First-principles data

formula & space group & system & method & remark & formation energy from the elements [eV atom⁻¹] & measured \\
\hline
rhombohedral sodium lithium niobium oxide (NaLiNb2O6) & No. 146 & - & DFT (PBE) & doubtful: it includes the strain energy of another functional's geometry & -2.51 & - \\
cubic Ta4InTe4Se4 & No. 216 & - & DFT (PBEsol) & - & -0.55 & - \\
orthorhombic tantalum niobium nitride (TaNb4N5) & No. 38 & - & r2SCAN meta-GGA & - & -1.38 & - \\
monoclinic GaAl5PSb2As3 & No. 6 & - & PET-OMat-S (machine-learned potential) & - & -0.34 & - \\
cubic Li6VBr2Cl6 & No. 225 & - & rSCAN & doubtful: it includes the strain energy of another functional's geometry & -1.93 & - \\
Pt5S2Se8 & C2/m & sheet, 1 layer & MACE-MPA-0 (machine-learned potential) & doubtful: it includes the strain energy of another functional's geometry & -0.35 & - \\
rhombohedral Ge2Si2C & No. 160 & - & PET-MAD-S 1.6 (machine-learned potential) & - & 0.36 & - \\
GeCSi4 & C2221 & - & TPSS & doubtful: it includes the strain energy of another functional's geometry & 0.09 & - \\
Hg2ZnTe3 & Imm2 & - & DFT (PBEsol) & doubtful: it includes the strain energy of another functional's geometry & -0.20 & - \\
CrB-type ScSi & - & - & PET-OMAD-S (machine-learned potential) & - & -0.91 & - \\
hexagonal vanadium niobium nitride (VNbN2) & No. 187 & - & DFT-LDA & doubtful: it includes the strain energy of another functional's geometry & -1.75 & - \\
triclinic TiBrCl3 & No. 1 & - & r2SCAN meta-GGA & doubtful: it includes the strain energy of another functional's geometry & -1.72 & - \\
Ta3MoSe8 & Cm & - & optB88-vdW & doubtful: it includes the strain energy of another functional's geometry & -0.77 & - \\
monoclinic GaAlGeO5 & No. 7 & - & r2SCAN meta-GGA & - & -2.35 & - \\
monoclinic BaMoAsPO8 & No. 8 & - & MS2 & doubtful: it includes the strain energy of another functional's geometry & -2.19 & - \\
monoclinic Al5Ga3PAs7 & No. 8 & - & revPBE & - & -0.45 & - \\
wurtzite GaN & No. 186 & - & WC & doubtful: it includes the strain energy of another functional's geometry & -0.73 & formation enthalpy -160 kJ/mol \\
cubic strontium titanium tin oxide (Sr2TiSnO6) & No. 225 & - & DFT (PBE) & - & -2.67 & - \\
orthorhombic TiAg3 intermetallic & No. 44 & - & PET-MAD-S 1.6 (machine-learned potential) & - & 0.15 & - \\
cubic Y4P2Se3 & No. 215 & - & r2SCAN meta-GGA & doubtful: it includes the strain energy of another functional's geometry & -1.43 & - \\
CsKNaAlH6 & F-43m & - & DFT (PBEsol) & - & -0.27 & - \\
orthorhombic cobalt nickel silicide (CoNiSi2) & No. 31 & - & r2SCAN meta-GGA & - & -0.46 & - \\
orthorhombic GeSi7 & No. 35 & - & PET-OMat-S (machine-learned potential) & - & 0.10 & - \\
monoclinic Pt2GeSi & No. 11 & - & BLYP & doubtful: it includes the strain energy of another functional's geometry & -0.37 & - \\